First-principles data

With ωB97X-D3(BJ), we obtain for the transition state for the gas-phase reaction of MoF6 with Si(OH)(NH2)3 to give Mo(OSi(NH2)3)F5 and HF (singlet path; second reactant: a molecular model of a silanol on nitride; surface modeled: silicon nitride) an absolute value of the imaginary frequency of 558 cm⁻¹ and a total Hirshfeld charge of the reactant 1 fragment of -0.08 e. With r2SCAN+rVV10, we obtain for a free-standing (100) film of 6 cation layers cut from antipolar orthorhombic (Pbca) ZrO2 (indexed on a 10.1 × 5.3 × 5.1 Å cell, with 2 H2O taken up on each face per 27 Å² cell) (remark: not checked against measurements) a formation energy relative to monoclinic P21/c bulk and gas-phase H2O at 0 K of -4.2 meV per cation and a ΔE_bulk of the parent phase relative to the m-phase (P21/c) of 21.0 meV per cation.